DFT results

With r2SCAN+rVV10, we obtain for an unsupported (11-20) nanosheet of 10 cation layers taken from the wurtzite polymorph of ZnO (P6_3mc) (substitutional NH on O sites, 1 per side per 29 Å² cell) (remark: not checked against measurements) a layer-averaged cation Bader charge (cation layer 1 from the surface, mean of top and bottom) of 1.15 e, a layer-averaged cation Bader charge (cation layer 2 from the surface, mean of top and bottom) of 1.24 e, a layer-averaged cation Bader charge (cation layer 3 from the surface, mean of top and bottom) of 1.26 e, a layer-averaged cation Bader charge (cation layer 4 from the surface, mean of top and bottom) of 1.27 e and a layer-averaged cation Bader charge (cation layer 5 from the surface, mean of top and bottom) of 1.27 e.
Calculations on a single Cu adatom on Ru(0001) with a quarter monolayer of S with PBEsol (remark: not checked against measurements; the added element's arrangement is assumed) yield an E_a for hopping along the fast-diffusion direction of 0.220 eV.
Calculations on interstitial Pt (Pt_i) in 4H-SiC (net magnetization 1 μB (q = -1), 0 μB (q = -2)) with DD-r2SCAN + one-dimensional multiphonon theory with HSE06 coupling (remark: such values missed their lab check badly, and real capture can be far faster) yield a direct multiphonon electron capture cross-section at 300 K, charge state -1 of 9.8e-17 cm².
Calculations on the gas-phase dissociative ionization e⁻ + TeMe(CF3) → Te(CF3)⁺ + CH3 + 2 e⁻ with ωB97M-V//ωB97X-D3(BJ) (remark: not checked against measurements) yield a thermochemical threshold at 0 K of 11.60 eV.